## gaseous GeCpCl3, name: trichloro(cyclopentadienyl)germane
ωB97X-D3(BJ) results
smallest angle at Ge between Cl and a Cp ring centroid: 89 °
θ_max(Cl–Ge–Cp): 121 °

## amorphous In-Ga oxide (In:Ga = 3:1), In atom (bonded to 5 O; 3.57 Å from the defect) at an O vacancy holding one H (charge +1; as H on metal; the missing O was bonded to 3 In; nearest metals In at 2.0 Å, In at 2.1 Å, In at 2.2 Å, In at 3.7 Å and In at 3.7 Å)
HSE06 on r2SCAN geometries results
remark: such values missed their lab check, which had only other elements; a learned potential made the glass
¹¹⁵In nuclear quadrupole coupling constant (C_Q): -282 MHz